Task: estimate the HSE06+D3(BJ) result for I<sub>8</sub>BrCl<sub>3</sub> (space group P1) (-1.5% biaxial strain parallel to (100)).
Answer: average volume per atom 37.6 A^3/atom

Task: estimate the LDA result for BaAg<sub>2</sub>Te<sub>2</sub> (space group I4/mmm).
Answer: average volume per atom 26.9 A^3/atom

Q: What does r2SCAN give for TaRu<sub>5</sub> (space group Cmmm)?
A: The average volume per atom is 14.3 A^3/atom.

Task: estimate the OFR2 result for Sr<sub>3</sub>HfTi<sub>2</sub>Pt<sub>6</sub> (space group Cmmm).
Answer: average volume per atom 19.9 A^3/atom

Q: What does PBEsol give for Ba<sub>2</sub>InPO<sub>6</sub> (space group Fm-3m)?
A: The average volume per atom is 12.2 A^3/atom.

Q: What does PBEsol give for NbMoW<sub>10</sub> (space group P-1)?
A: The average volume per atom is 15.8 A^3/atom.

Q: What does PBEsol give for Mg<sub>6</sub>GeO<sub>8</sub> (space group Fm-3m) (3 GPa)?
A: The average volume per atom is 9.7 A^3/atom.

Task: estimate the HSE06 result for ordered AlP<sub>0.4</sub>As<sub>0.6</sub> (space group I-4m2).
Answer: average volume per atom 21.9 A^3/atom

Q: What does r²SCAN+D3(BJ) give for TiAs<sub>2</sub>O<sub>6</sub>F<sub>2</sub> (space group P-3m1)?
A: The average volume per atom is 13.8 A^3/atom.

Task: estimate the r2SCAN result for SnGe3S2Se2 (space group R3m) (-1.5% biaxial strain in the (0001) plane) (remark: doubtful: it relaxed to a cell whose proportions differ from the given one's by over 8%).
Answer: average volume per atom 24.2 A^3/atom

Task: estimate the r2SCAN result for ordered LiSr<sub>0.5</sub>Ca<sub>0.5</sub>As (space group P-3m1).
Answer: average volume per atom 22.1 A^3/atom

Task: estimate the PBEsol result for IrNiCuAl (space group F-43m).
Answer: average volume per atom 12.3 A^3/atom